Simulation summary

r2SCAN+rVV10 predicts that a shorted Mo(110)/w-Al$_{0.67}$Sc$_{0.33}$N(0001)/W(110) stack, listed bottom/film/top (8 cation planes thick, ordered alloy with zigzag chains of the rarer cation, bcc Mo and bcc W strained to fit the film, abrupt single-domain model, polarized away from the top interface, at the interface that the polarization points away from) (remark: not checked against measurements) has an areal density of contacts from the film's N to the electrode's W of 18.1 per nm², a shortest length of contacts from the film's N to the electrode's W of 2.05 Å, a mean length of contacts from the film's N to the electrode's W of 2.31 Å, an areal density of contacts from the film's Al to the electrode's W of 18.1 per nm², a shortest length of contacts from the film's Al to the electrode's W of 2.68 Å and a mean length of contacts from the film's Al to the electrode's W of 3.05 Å.